r2SCAN+rVV10 with HSE06 band edges gives an indium-on-aluminum antisite defect (In$_\text{Al}$) in tetragonal AlInSb$_2$ (I$\bar{4}$2d, tetragonal) (Δμ at the growth limit of lowest defect ΔH$_f$) a ΔH$_f$ (E$_F$ = E$_{VBM}$ + E$_g$/2) of 0.04 eV.
DFT (r2SCAN) gives the hydrogen–strontium complex (H$_\text{i}$–Sr$_\text{Hf}$) in monoclinic ZrHfO$_4$ (Pc, monoclinic) (ordered arrangement of the alloy atoms) (remark: the host may rearrange around Sr_Hf–H_i(+1)) a transition level ε(1+/1-) measured from the VBM of 0.27 eV.
r2SCAN+rVV10 with HSE06 band edges gives Cl on S's site in CsTmS2 (R-3m) (in the growth that favours it most) a ΔH$_f$ (E$_F$ = E$_{VBM}$ + E$_g$/2) of -0.40 eV.
r2SCAN+rVV10 gives the (001) surface plane of claudetite II (As$_2$O$_3$) (AsO termination above AsO and O) an outward relaxation of surface O atoms relative to the slab center of 0.00 Å and an outward relaxation of surface As atoms relative to the slab center of 0.00 Å.